Computed values

Crystal, Space group, Case, Functional, Remark, Result
the gas-phase protolysis TaI5 + CH3CH2OH → Ta(CH3CH2O)I4 + HI, -, -, transition-state theory with Eckart tunneling on PBE0-D3(BJ)//ωB97X-D3(BJ), the same calculation in ωB97M-V missed its lab check on rates, log10 of the bimolecular rate constant in cm³/(molecule·s) at 100 °C (high-pressure limit) -13.7; log10 of the bimolecular rate constant in cm³/(molecule·s) at 200 °C (high-pressure limit) -14.0; log10 of the bimolecular rate constant in cm³/(molecule·s) at 300 °C (high-pressure limit) -14.1; log10 of the bimolecular rate constant in cm³/(molecule·s) at 400 °C (high-pressure limit) -14.2
"bare Ge(100), with buckled dimers (p(2×2))", -, "Ti atom (bonded to 4 Cl, and to Ge of the surface) of intact adsorbed TiCl4, coverage 0.78 per nm²", HSE06 ΔSCF on r2SCAN+rVV10 geometries, "its lab check passed, but had no case like this; its calibration, in a metal, may not carry over; less sure, as electrons probably drifted into a level that the hole pulls down; less sure for a transition metal in a compound", "Ti 2p3/2 binding energy (referenced to the vacuum level of the adsorbate-free surface, calibrated to one measured line) 460.75 eV"
Ge (Fd-3m) with S on 0.781% of the Ge sites (3.4×10²⁰ cm⁻³), -, "periodic array of neutral dopants, at the undoped r2SCAN lattice, no spin-orbit coupling, conduction band edge taken at L", LAK on r2SCAN geometries, not checked against measurements; its carriers are neither clearly free nor bound, doping-induced shift of the lowest level of the split conduction band edge -0.652 eV; lowest-sublevel spectral weight of the split conduction band minimum (CBM) 8 %; shift with doping of the next-to-lowest level of the split conduction band minimum (CBM) -0.020 eV; spectral weight of the second-lowest sublevel of the split CBM 81 %; energy shift upon doping of the third-lowest level of the split conduction band minimum 0.211 eV; percentage spectral weight of the third-lowest split CBM level 8 %
one Se atom on free-standing graphene with a four-atom hole (one C and its three neighbours), -, -, transition-state theory on r2SCAN+rVV10, "not checked against measurements; bonds of the sheet break open; a lower site may be missing; only between two bound sites, not for getting free; rough, by a factor of ten or more; no tunnelling", log10 of the rate constant in s⁻¹ for crossing the barrier through the sheet from the landing site at 25 °C 5.6; log10 of the frequency factor in s⁻¹ for through-sheet crossing from the as-landed state at 25 °C 12.4; log10 of the rate constant in s⁻¹ for crossing the barrier through the sheet from the landing site at 400 °C 9.4; log10 of the frequency factor in s⁻¹ for through-sheet crossing from the as-landed state at 400 °C 12.4
orthorhombic Hf0.5Zr0.5O2(100)/amorphous SiO2 stack, -, Si atom (bonded to 3 O at 1.63 to 1.64 Å and 1 Si at 2.33 Å; 1.3 Å from the defect's centre; 5.2 Å into the amorphous SiO2 from the interface) at an O vacancy (charge 0; 5.8 Å into the amorphous SiO2 from the interface) in a stack, r2SCAN ΔSCF on HSE06 geometries, atoms' shifts narrowly missed their lab check; one small model of the interface; the alloy is an ordered stand-in; the frozen core made Si's shifts 12% too large in test molecules, "ΔBE (Si 2p, same atom, with defect minus without) -0.71 eV"
cubic intermetallic RhAl, "Pm-3m, #221", "freestanding nanowire (growth direction [110], diameter 1.83 nm), longitudinal transport at 300 K, one 84-atom Al42Rh42 unit per period", DFT (r2SCAN), not checked against measurements, (σ/τ)/(σ/τ)_bulk at equal constant τ 0.441
"aqueous OH⁻ + SiF3-N(CH3)SiH3 (SiCN cluster model), fourth transition state of Si-N bond cleavage", -, "3 further explicit waters, etchant at 1 mol/L, associative path; at this point: Si-N breaks", ωB97M-V/SMD//B3LYP-D4, -, Wiberg bond index (WBI) for the Si-N bond to the departing group 0.26; IAO-derived charge of the silicon center 1.97 e; partial charge on the leaving nitrogen from intrinsic atomic orbital analysis -0.81 e
"bare 2×2-reconstructed Si(111) containing adatoms and rest atoms, following chlorine adsorption to 15.6 × 10¹⁴ cm⁻²", -, "removal of one surface atom as SiCl4(g), 1.53 nm² surface cell", rev-vdW-DF2//r2SCAN+rVV10, "not checked against measurements; a rebuilt layer, which a real surface needn't reach; an upper bound", "minimum removal energy over the sites sampled, any ligands coming from the surface 1.39 eV"
vitreous HfO2, -, "one triplet O2 molecule, at the minimum-energy site of one simulation cell, centre 2.48 Å from the closest atom of the guest-free glass, closest contact O···Hf = 2.45 Å", rev-vdW-DF2 on r2SCAN+rVV10 geometries, not checked against measurements; a learned potential made the glass; the search can miss sites where the gas takes an electron or reacts, "binding energy of the dissolved species in the host (free gas as zero, negative if bound) 0.50 eV"
O dangling bond (backed by one Ge) with added H near the interface of GeO2 on Ge(111), -, "in the amorphous GeO2, 5.3 Å away from interface 2", HISS, one site in one model; a lower structure may be missing; not checked against measurements, "H binding energy at fixed charge state q = 0 (free-atom reference, positive = bound) 5.45 eV; energy gained on binding a free hydrogen atom when the Fermi level lies at the valence band maximum of germanium 5.20 eV; binding energy relative to an isolated H atom with the Fermi level at Ge midgap (positive = bound) 4.73 eV; dissociation energy to release a free H atom with the Fermi level at the CBM of Ge (positive if bound) 4.27 eV"
c-BN, -, "C–Be defect pair (CN–BeB), energetically preferred configuration in each charge state", hybrid DFT (HSE06), not checked against measurements, ε(0/-1) − E_v 1.43 eV; pressure coefficient of the (0/-1) transition level relative to the valence band maximum -1 meV/GPa; pressure coefficient of the energy separation from the (0/-1) level up to the CBM 4 meV/GPa
gaseous InMe(AsH3), -, name: (arsine)(methyl)indium, binary-encounter-Bethe (BEB) theory on G0W0 levels//ωB97X-D3(BJ), not checked against measurements, electron ionization (EI) cross-section peak energy 62 eV
cubic MgZn3Se4 (magnesium zinc selenide), "P-43m, #215", "Zn-site As (AsZn), ordered alloy", DD-RSH-CAM, a charge may not be stable, ε(+3/+2) − E_v 0.27 eV; E_c − ε(+3/+2) 3.10 eV; ε(-1/-2) − E_v 3.34 eV; E_c − ε(-1/-2) 0.03 eV
platinum adatom on free-standing single-layer 1T-ZrSe2, -, -, dielectric-dependent range-separated hybrid r2SCAN, a charge is only barely stable, "q at E_F = E_VBM + E_g/2 0.00 e; stable charge state, max. 2 e; lowest accessible stable charge state q -2 e"
CH3C(CH3)OH adsorbed on Pt(111), -, -, optB88-vdW//rev-vdW-DF2, the same calculation in rev-vdW-DF2 missed its lab check, "formation energy E_f with respect to gaseous CH4, H2O and H2 1.52 eV"
Al7BN8, Cm, "interstitial Ar, an ordered alloy", hybrid DFT (HSE06), -, "d_min(Ar–Al), q = +4 2.35 Å; d_min(Ar–B), q = 0 1.88 Å; d_min(Ar–B), q = -1 1.98 Å; d_min(Ar–B), q = -2 2.02 Å"
InP (indium phosphide), -, "N at an interstitial site (N_i), charge-neutral paramagnetic centers with 1 unpaired electron, N_def = 1×10^20 cm^-3", r2SCAN + T-matrix and Boltzmann transport, "this method missed its lab check; leaves out scattering by the defect's spin or reorientation; rough, as an atom is too loosely held to be harmonic", average phonon-defect scattering rate at 0.5 THz 0.085 ns⁻¹; average phonon-defect scattering rate at 1 THz 2.7 ns⁻¹; average phonon-defect scattering rate at 1.5 THz 89 ns⁻¹; average phonon-defect scattering rate at 2 THz 51 ns⁻¹; average phonon-defect scattering rate at 3 THz 49 ns⁻¹
Q³ α-cristobalite SiO2(101) surface (4.9 SiOH nm⁻²), -, "band of the O-H stretch of OH bonded to Hf and Si (one mode per cell) at the reacting site after the step O-Hf(OMe)3* → O-HfH(OMe)2* + H2C=O (earlier: Hf(OMe)4 monomer binds at O-H and loses OMe as MeOH), cell area 1.6 nm²", rev-vdW-DF2, the product may have lower forms, average interatomic distance in the bonds that stretch 0.980 Å
4H-SiC, -, "Si–Mg defect pair (SiC–MgSi), C(k) and Si(k) sites, spin moment 2 μB in the +2 charge state and 1 μB in the +1 charge state, with the +1 state in a metastable geometry", HISS, one charge is never the lowest (negative U); it has rearranged away from the named sites; such values missed their lab check, "classical (Franck-Condon) emission energy for radiative electron capture at charge +2 0.93 eV; vertical optical ionization energy, electron to the conduction band, initial charge state +1 1.72 eV; vertical optical emission energy, defect to valence band, charge +1 before capture 1.96 eV; optical ionization energy (vertical) for hole detrapping from charge +2 2.75 eV"
non-crystalline In-Ga oxide of metal composition In:Ga = 1:5, -, "O atom (bonded to 3 Ga; 2.55 Å from the defect) at an O vacancy (charge +2; the missing O was bonded to 3 Ga; nearest metals Ga at 2.2 Å, Ga at 2.6 Å, Ga at 2.9 Å, Ga at 3.1 Å and Ga at 3.1 Å)", DFT (r2SCAN), such values missed their lab check; a learned potential made the glass, ¹⁷O quadrupole coupling C_Q (eQV_zz/h) 6.71 MHz; electric-field-gradient (EFG) asymmetry η 0.15
regular Si-Si bond with added H and OH near the interface of Si4O5N2 on Si(001), -, "in the amorphous Si4O5N2, 0.1 Å away from interface 2", HISS, one site in one model; shallow levels aren't counted; a lower structure may be missing; its depth differs with its charge, charge state stable for all Fermi levels in the Si band gap 0.00 e
gaseous FeCp(SiH3)(CO), -, name: carbonyl(cyclopentadienyl)(silyl)iron, G0W0@ωB97X-D3(BJ)//ωB97X-D3(BJ), not checked against measurements, "vertical ionization energy from occupied level 7 (counted from the HOMO, degenerate levels as one) 9.5 eV; vertical ionization energy from occupied level 8 (counted from the HOMO, degenerate levels as one) 9.5 eV; vertical ionization energy from occupied level 9 (counted from the HOMO, degenerate levels as one) 9.7 eV; vertical ionization energy from occupied level 10 (counted from the HOMO, degenerate levels as one) 9.9 eV; vertical ionization energy from occupied level 11 (counted from the HOMO, degenerate levels as one) 10.7 eV; vertical ionization energy from occupied level 12 (counted from the HOMO, degenerate levels as one) 11.1 eV"
an O dangling bond (backed by two Hf) near the interface of amorphous HfO2 on monolayer MoS2, -, 1.2 Å into the amorphous HfO2 from interface 1, HSE06+D3(BJ), one site in one model; a metastable level; this method missed its lab check; includes rebonding, "mass-weighted atomic displacement on charge capture or emission, ΔQ (+1/0) 8.8 amu^½ Å"
intact O2 molecule in the interstitial space of amorphous In–Ga–Zn oxide (In/Ga/Zn = 1/1/2), -, "averaged over sites bordering voids, Fermi level at the bottom of the conduction band, O2 gas as reference", DFT (r2SCAN), "a learned potential made the glass; not checked against measurements, and a related check on crystals missed; without dispersion", E^f (q = -1) 0.14 eV; E^f (q = -2) -0.22 eV